Computed values

| crystal | case | method | remark | result |
|---|---|---|---|---|
| amorphous Ga2O3 | Ga atom (neighbours O at 1.76, 1.85 and 1.90 Å; H at 1.56 Å; nearest metal Ga at 3.10 Å; 1.56 Å from the defect) at an O vacancy holding two H (charge +2; as one H on metal and a hydroxyl; the missing O was bonded to 4 Ga; nearest metals Ga at 1.8 Å, Ga at 2.1 Å, Ga at 2.2 Å, Ga at 2.4 Å and Ga at 3.3 Å) | r2SCAN meta-GGA | not checked against measurements; a learned potential made the glass; without the cell's charged background, about 0.2 eV higher per unit of positive charge; with the core hole its sign may differ | Ga 1s BE shift (initial state only) vs. mean Ga BE of the defect-free film 0.11 eV; defect-induced initial-state shift in the Ga 1s binding energy of the same atom 0.18 eV |
| non-crystalline In-Ga oxide of metal composition In:Ga = 3:1 | Ga atom (neighbours O at 1.79, 1.84, 1.85 and 1.91 Å; nearest metal In at 2.98 Å), sample 2, generated by quenching, no defect introduced | r2SCAN meta-GGA | not checked against measurements; a learned potential made the glass | Ga 1s BE shift (initial state only) vs. mean Ga BE of the defect-free film -0.19 eV |
| amorphous In-Ga-Zn-O (In:Ga:Zn = 1:3:6) | Ga atom (with a share of the trapped electrons; neighbours O at 1.82, 1.90 and 1.92 Å; nearest metal Ga at 2.36 Å; 2.64 Å from the defect) at an O vacancy (charge 0; the missing O was bonded to 1 Ga and 3 Zn; nearest metals Zn at 2.1 Å, Zn at 2.1 Å, Zn at 2.5 Å, Ga at 2.6 Å and Ga at 3.1 Å) | r2SCAN meta-GGA | not checked against measurements; a learned potential made the glass; with the core hole its sign may differ | Ga 1s BE shift (initial state only) vs. mean Ga BE of the defect-free film -0.10 eV; defect-induced initial-state shift in the Ga 1s binding energy of the same atom -0.14 eV |
| amorphous InGaZnO4 of low density (5.24 g/cm³) | Ga atom (bonded to 4 O and 1 H; to 4 O without the defect; 1.79 Å from the defect) at interstitial H (charge -1; as H on metal; nearest metals Ga at 1.6 Å, Ga at 1.8 Å, Ga at 2.6 Å, Zn at 2.7 Å and Zn at 3.4 Å) | r2SCAN meta-GGA | not checked against measurements; a learned potential made the glass; usually not the lowest form at this charge; without the cell's charged background, about 0.2 eV higher per unit of positive charge; with the core hole its sign may differ | Ga 1s BE shift (initial state only) vs. mean Ga BE of the defect-free film 0.13 eV; defect-induced initial-state shift in the Ga 1s binding energy of the same atom -0.05 eV |
| amorphous In-Ga-Zn-O (In:Ga:Zn = 1:1:2) | Ga atom (bonded to 4 O; 2.46 Å from the defect) at an O vacancy (charge +2; the missing O was bonded to 2 In and 1 Ga; nearest metals In at 2.2 Å, Ga at 2.5 Å, In at 2.5 Å, Zn at 3.4 Å and In at 3.9 Å) | r2SCAN meta-GGA | not checked against measurements; a learned potential made the glass; includes a lasting rearrangement of the glass; without the cell's charged background, about 0.2 eV higher per unit of positive charge; with the core hole its sign may differ | Ga 1s BE shift (initial state only) vs. mean Ga BE of the defect-free film 0.30 eV; defect-induced initial-state shift in the Ga 1s binding energy of the same atom 0.13 eV |
| amorphous In-Ga-Zn-O (In:Ga:Zn = 1:2:1) | Ga atom (bonded to 5 O; 3.09 Å from the defect) at an O vacancy holding one H (charge +1; as H on metal; the missing O was bonded to 1 In, 1 Ga and 1 Zn; nearest metals Ga at 1.8 Å, In at 2.1 Å, Zn at 2.5 Å, Ga at 2.8 Å and Zn at 3.4 Å) | r2SCAN meta-GGA | not checked against measurements; a learned potential made the glass; without the cell's charged background, about 0.2 eV higher per unit of positive charge; with the core hole its sign may differ | Ga 1s BE shift (initial state only) vs. mean Ga BE of the defect-free film 0.09 eV; defect-induced initial-state shift in the Ga 1s binding energy of the same atom 0.13 eV |
| non-crystalline In-Ga oxide of metal composition In:Ga = 1:5 | Ga atom (with a share of the trapped electrons; neighbours O at 1.91, 1.92 and 1.96 Å; nearest metal Ga at 2.57 Å; 1.44 Å from the defect) at an O vacancy (charge 0; the missing O was bonded to 3 Ga; nearest metals Ga at 1.4 Å, Ga at 1.5 Å, Ga at 2.3 Å, Ga at 2.7 Å and Ga at 3.4 Å) | r2SCAN meta-GGA | not checked against measurements; a learned potential made the glass; includes a lasting rearrangement of the glass; with the core hole its sign may differ | Ga 1s BE shift (initial state only) vs. mean Ga BE of the defect-free film 0.46 eV; defect-induced initial-state shift in the Ga 1s binding energy of the same atom 0.52 eV |
| non-crystalline In-Ga oxide of metal composition In:Ga = 1:1 | Ga atom (bonded to 5 O; 2.50 Å from the defect) at interstitial H (charge -1; as a hydroxyl; nearest metals Ga at 2.5 Å, Ga at 2.5 Å, Ga at 2.5 Å, In at 2.5 Å and Ga at 3.1 Å) | r2SCAN meta-GGA | not checked against measurements; a learned potential made the glass; metals trap two of the electrons, and in HSE06 such forms are almost never as stable as charge +1; includes a lasting rearrangement of the glass; without the cell's charged background, about 0.2 eV higher per unit of positive charge; with the core hole its sign may differ | Ga 1s BE shift (initial state only) vs. mean Ga BE of the defect-free film -0.12 eV; defect-induced initial-state shift in the Ga 1s binding energy of the same atom 0.15 eV |
| non-crystalline Ga-Zn oxide of metal composition Ga:Zn = 5:1 | Ga atom (bonded to 5 O; 3.86 Å from the defect) at interstitial H (charge -1; as a hydroxyl; nearest metals Ga at 2.3 Å, Zn at 2.4 Å, Ga at 2.5 Å, Ga at 2.6 Å and Ga at 2.7 Å) | r2SCAN meta-GGA | not checked against measurements; a learned potential made the glass; metals trap two of the electrons, and in HSE06 such forms are almost never as stable as charge +1; includes a lasting rearrangement of the glass; without the cell's charged background, about 0.2 eV higher per unit of positive charge; with the core hole its sign may differ | Ga 1s BE shift (initial state only) vs. mean Ga BE of the defect-free film -0.04 eV; defect-induced initial-state shift in the Ga 1s binding energy of the same atom -0.06 eV |
| amorphous In-Ga-Zn-O (In:Ga:Zn = 1:3:2) | Ga atom (bonded to 4 O; 3.00 Å from the defect) at interstitial H (charge +1; as a hydroxyl; nearest metals Ga at 2.4 Å, In at 2.7 Å, In at 2.7 Å, Ga at 3.0 Å and Zn at 3.3 Å) | r2SCAN meta-GGA | not checked against measurements; a learned potential made the glass; without the cell's charged background, about 0.2 eV higher per unit of positive charge; with the core hole its sign may differ | Ga 1s BE shift (initial state only) vs. mean Ga BE of the defect-free film -0.22 eV; defect-induced initial-state shift in the Ga 1s binding energy of the same atom 0.17 eV |
| amorphous In-Ga-Zn-O (In:Ga:Zn = 1:4:1) | Ga atom (bonded to 4 O; 2.86 Å from the defect) at an O vacancy holding one H (charge +1; as H on metal; the missing O was bonded to 1 In and 2 Ga; nearest metals Ga at 1.9 Å, In at 2.5 Å, Ga at 2.9 Å, Ga at 2.9 Å and Ga at 3.3 Å) | r2SCAN meta-GGA | not checked against measurements; a learned potential made the glass; without the cell's charged background, about 0.2 eV higher per unit of positive charge; with the core hole its sign may differ | Ga 1s BE shift (initial state only) vs. mean Ga BE of the defect-free film 1.02 eV; defect-induced initial-state shift in the Ga 1s binding energy of the same atom 0.82 eV |
| non-crystalline In-Ga oxide of metal composition In:Ga = 2:1 | Ga atom (bonded to 4 O; 3.34 Å from the defect) at an O vacancy (charge 0; the missing O was bonded to 1 In and 2 Ga; nearest metals In at 1.7 Å, Ga at 1.8 Å, Ga at 2.5 Å, Ga at 3.3 Å and In at 3.4 Å) | r2SCAN meta-GGA | not checked against measurements; a learned potential made the glass; includes a lasting rearrangement of the glass; with the core hole its sign may differ | Ga 1s BE shift (initial state only) vs. mean Ga BE of the defect-free film -0.26 eV; defect-induced initial-state shift in the Ga 1s binding energy of the same atom 0.07 eV |
| amorphous In-Ga-Zn-O (In:Ga:Zn = 2:1:1) | Ga atom (neighbours O at 1.82, 1.85 and 1.88 Å; H at 1.69 Å; nearest metal In at 2.98 Å; 1.69 Å from the defect) at an O vacancy holding one H (charge -1; as H on metal; the missing O was bonded to 1 In and 2 Ga; nearest metals Ga at 1.8 Å, In at 2.1 Å, Ga at 2.7 Å, In at 3.2 Å and Zn at 3.3 Å) | r2SCAN meta-GGA | not checked against measurements; a learned potential made the glass; it may ionize in a larger cell; metals trap two of the electrons, and in HSE06 such forms are almost never as stable as charge +1; includes a lasting rearrangement of the glass; without the cell's charged background, about 0.2 eV higher per unit of positive charge; with the core hole its sign may differ | Ga 1s BE shift (initial state only) vs. mean Ga BE of the defect-free film 0.51 eV; defect-induced initial-state shift in the Ga 1s binding energy of the same atom 0.44 eV |
| amorphous In-Ga-Zn oxide (In:Ga:Zn = 4:1:1) | Ga atom (bonded to 4 O; to 5 O without the defect; 2.87 Å from the defect) at an O vacancy holding one H (charge +1; as H on metal; the missing O was bonded to 2 In and 1 Ga; nearest metals In at 2.0 Å, In at 2.2 Å, Ga at 2.9 Å, In at 3.3 Å and In at 3.9 Å) | r2SCAN meta-GGA | not checked against measurements; a learned potential made the glass; includes a lasting rearrangement of the glass; without the cell's charged background, about 0.2 eV higher per unit of positive charge; with the core hole its sign may differ | Ga 1s BE shift (initial state only) vs. mean Ga BE of the defect-free film 0.30 eV; defect-induced initial-state shift in the Ga 1s binding energy of the same atom 0.47 eV |
| amorphous In-Ga-Zn-O (In:Ga:Zn = 4:2:3) | Ga atom (with a share of the trapped electrons; neighbours O at 1.86, 1.87 and 1.90 Å; nearest metal In at 2.66 Å; 3.66 Å from the defect) at an O vacancy holding one H (charge -1; as H on metal; the missing O was bonded to 2 In and 1 Ga; nearest metals Ga at 1.7 Å, In at 2.1 Å, Zn at 2.7 Å, In at 3.4 Å and Zn at 3.5 Å) | r2SCAN meta-GGA | not checked against measurements; a learned potential made the glass; it may ionize in a larger cell; metals trap two of the electrons, and in HSE06 such forms are almost never as stable as charge +1; includes a lasting rearrangement of the glass; without the cell's charged background, about 0.2 eV higher per unit of positive charge; with the core hole its sign may differ | Ga 1s BE shift (initial state only) vs. mean Ga BE of the defect-free film -0.05 eV; defect-induced initial-state shift in the Ga 1s binding energy of the same atom -0.27 eV |